First-principles data

[r2SCAN] zinc-blende GaP (F-43m), neutral P-on-Ga antisite, 32-atom cell: mean outward shift of the defect site's first shell of neighbours = 0.061 Å, largest shift of a host atom = 0.061 Å
[r2SCAN] perovskite potassium magnesium trifluoride, neutral vacant K site, 40-atom cell: mean outward shift of the defect site's first shell of neighbours = 0.069 Å, largest shift of a host atom = 0.069 Å